With Boltzmann equation in PET-MAD, on a structure that the potential relaxed and DFT didn't, we obtain for ThSbNSe2 (space group P21/m, no. 11) (temperature: 300) a share of the lattice thermal conductivity that is tunnelling between modes at 300 K by the Boltzmann equation in a learned potential of 4.62 %, a share of the heat-carrying phonons' scattering that is by four-phonon collisions at 300 K by the Boltzmann equation in a learned potential of 8.4 %, a free path beyond which half of the heat is carried at 300 K by the Boltzmann equation in a learned potential of 7.9 nm, a lattice thermal conductivity along a at 300 K by the Boltzmann equation in a learned potential of 4.34 W/(m K), a lattice thermal conductivity along b at 300 K by the Boltzmann equation in a learned potential of 5.65 W/(m K) and a lattice thermal conductivity along c at 300 K by the Boltzmann equation in a learned potential of 0.56 W/(m K).

Calculations on CsVTeO6 (space group Ima2) (temperature: 300) with Boltzmann equation in PET-MAD, on a structure that the potential relaxed and DFT didn't yield a share of the lattice thermal conductivity that is tunnelling between modes at 300 K by the Boltzmann equation in a learned potential of 13.20 %, a share of the heat-carrying phonons' scattering that is by four-phonon collisions at 300 K by the Boltzmann equation in a learned potential of 6.7 %, a free path beyond which half of the heat is carried at 300 K by the Boltzmann equation in a learned potential of 10.1 nm, a lattice thermal conductivity along a at 300 K by the Boltzmann equation in a learned potential of 4.08 W/(m K), a lattice thermal conductivity along b at 300 K by the Boltzmann equation in a learned potential of 3.67 W/(m K) and a lattice thermal conductivity along c at 300 K by the Boltzmann equation in a learned potential of 2.56 W/(m K).

Calculations on orthorhombic ZnGeN2 (space group Pna21) (temperature: 300) with Boltzmann equation in PET-MAD, on a structure that the potential relaxed and DFT didn't yield a share of the lattice thermal conductivity that is tunnelling between modes at 300 K by the Boltzmann equation in a learned potential of 0.37 %, a share of the heat-carrying phonons' scattering that is by four-phonon collisions at 300 K by the Boltzmann equation in a learned potential of 3.5 %, a free path beyond which half of the heat is carried at 300 K by the Boltzmann equation in a learned potential of 454.0 nm, a lattice thermal conductivity along a at 300 K by the Boltzmann equation in a learned potential of 67.71 W/(m K), a lattice thermal conductivity along b at 300 K by the Boltzmann equation in a learned potential of 63.97 W/(m K) and a lattice thermal conductivity along c at 300 K by the Boltzmann equation in a learned potential of 70.78 W/(m K).

Calculations on AuLaBaTe3 (space group Pnma, no. 62) (temperature: 300) with Boltzmann equation in PET-MAD, on a structure that the potential relaxed and DFT didn't yield a share of the lattice thermal conductivity that is tunnelling between modes at 300 K by the Boltzmann equation in a learned potential of 37.44 %, a share of the heat-carrying phonons' scattering that is by four-phonon collisions at 300 K by the Boltzmann equation in a learned potential of 15.0 %, a free path beyond which half of the heat is carried at 300 K by the Boltzmann equation in a learned potential of 3.8 nm, a lattice thermal conductivity along a at 300 K by the Boltzmann equation in a learned potential of 0.38 W/(m K), a lattice thermal conductivity along b at 300 K by the Boltzmann equation in a learned potential of 0.59 W/(m K) and a lattice thermal conductivity along c at 300 K by the Boltzmann equation in a learned potential of 0.29 W/(m K).